Within r2SCAN, In substituting for Mg (7-fold site) in Mg3Sb2 (P-3m1) (1 in 27) (remark: doubtful) is found to have a substitution energy of 1.25 eV.
Pb2HfTiO6 (I4/m) was studied in PBEsol, where its max. Γ phonon freq. (computed cell) equals 795.8 cm^-1.
Within PBE+D3(BJ), vanadium diselenide (P3̄m1) is found to have a volume per atom of 18.8 Å3/atom.
Within PBEsol, CuGaSSe (P3m1) is found to have a formation energy per atom of -0.41 eV/atom.
Within LDA, a neutral Te-on-Bi antisite in Bi2O2Te (I4/mmm) (25-atom cell, from the pure elements) is found to have a formation enthalpy of 1.73 eV.
Within PBE, lanthanum lutetium oxide (010) (P2₁/m) (slab thickness = 3.8 Å) is found to have an electron affinity of 1.57 eV.
Within PBEsol, Li₂TaNbO₆ (112̄0) (R3̄) (slab thickness = 10.4 Å) (remark: doubtful: the cells may differ in a second way, such as a distortion that only some of them made, so their differences needn't come from the stated change) is found to have an E_vac − E_VBM of 6.81 eV.
Within PBEsol, a neutral S vacancy in a sheet of TaS2 (36-atom cell) is found to have a geometric thickness (center to center of the outermost atoms) of 3.186 angstrom, a mean outward NN displacement Δr around the defect of 0.269 angstrom and a largest atomic shift in the host crystal of 0.637 angstrom.
A (101̄0)-oriented slab of barium chloride (roughly 14 Å in thickness, outermost Cl sites occupied by F) was studied in PBEsol, where its electron affinity equals 2.05 eV.
A copper substitutional on magnesium (site 2 of 2) in Mg₄ZnO₅ (C2/m) (site fraction 1/20) was studied in PBEsol, where its net spin magnetisation per cell equals 1 μ_B and its largest atomic spin magnetic moment equals 0.589 μ_B.
The (110) surface of Fe2PtPd (Pmmm) (8.7 Å film) was studied in PBEsol, where its surface formation energy equals 2.07 J/m^2.
Within HSE06@PBE, the (110) surface of Na2PtH6 (Fm-3m) (10.2 Å film) is found to have a calculated energy band gap of 4.66 eV.
Within PBEsol, a neutral missing germanium atom (site 2 of 2) in CsRbGe₂Br₆ (Pm) (30-atom supercell, referenced to the pure elements) is found to have a formation enthalpy of 1.56 eV.
Within PBE, the (010) surface of Y2O3 (Pccn) (12.1 Å film) is found to have an electron affinity of 1.81 eV. In experiments on Y2O3 (Ia-3), the electron affinity is 1.84 eV.
The (110) surface of RuRh2CoAl4 (P4mm) (10.4 Å film) was studied in r2SCAN (remark: doubtful: it includes the strain energy of another functional's geometry), where its surface formation energy equals 2.29 J/m^2.
In substituting for Zn in ZnN2H4Se (P21) (1 in 4) was studied in LDA (remark: doubtful: it includes the strain energy of another functional's geometry), where its substitution energy equals 1.56 eV.